Calculated properties

Compound & Space group & Case & Method & Result \\
\hline
Cd3 Mg3 S5 Se1 & P3m1 & - & HSE06@PBE & computed bandgap energy 2.64 eV \\
WMoN2Cl2 & P-6m2 & at 5 GPa & PBE+D3(BJ) & density of states N(E) averaged over approximately E$_{F}$ ± 0.2 eV 0.678 states/eV per atom \\